Simulation summary

Within at 0 K, r²SCAN, LaTiTaO6 (Pna21) is found to have a largest linear electro-optic coefficient at constant strain of 16.70 pm/V, a constant-strain EO figure of merit n³r in the most favorable direction of 223.4 pm/V and a max. n³r^S/ε (ε parallel to the field) of 2.01 pm/V. the rubidium thorium fluoride Rb2ThF6 (P-62m) was studied in at 0 K, r²SCAN, where its largest linear electro-optic coefficient at constant strain equals 1.11 pm/V, its constant-strain EO figure of merit n³r in the most favorable direction equals 3.8 pm/V and its max. n³r^S/ε (ε parallel to the field) equals 0.64 pm/V. Within at 0 K, r²SCAN, NaCaSbF6 (P3) is found to have a largest linear electro-optic coefficient at constant strain of 6.45 pm/V, a constant-strain EO figure of merit n³r in the most favorable direction of 27.3 pm/V and a max. n³r^S/ε (ε parallel to the field) of 1.90 pm/V. Within at 0 K, the Pockels tensor, the cesium silver iodide CsAgI2 (Cmcm) is found to have a largest linear electro-optic coefficient at constant strain of 0.00 pm/V, a max. n³r^S/ε (ε parallel to the field) of 0.00 pm/V and a constant-strain EO figure of merit n³r in the most favorable direction of 0.0 pm/V. CsAu(OH)2 (P1) was studied in at 0 K, r²SCAN, where its largest linear electro-optic coefficient at constant strain equals 3.03 pm/V, its largest n³r at constant strain equals 16.1 pm/V and its maximum clamped electro-optic figure of merit n³r/ε (ε along the field) equals 2.25 pm/V. Tl2VO2F3 (Cm) was studied in at 0 K, r²SCAN, where its largest linear electro-optic coefficient at constant strain equals 8.32 pm/V, its largest n³r at constant strain equals 45.6 pm/V and its maximum clamped electro-optic figure of merit n³r/ε (ε along the field) equals 2.73 pm/V. Within at 0 K, r²SCAN, the beryllium indium telluride Be2In2Te5 (C2) is found to have a largest linear electro-optic coefficient at constant strain of 7.47 pm/V, a constant-strain EO figure of merit n³r in the most favorable direction of 179.6 pm/V and a max. n³r^S/ε (ε parallel to the field) of 15.76 pm/V. Within at 0 K, r²SCAN, ZnAlSbTe (R3m) is found to have a largest linear electro-optic coefficient at constant strain of 3.47 pm/V, a largest n³r at constant strain of 94.1 pm/V and a maximum clamped electro-optic figure of merit n³r/ε (ε along the field) of 8.44 pm/V.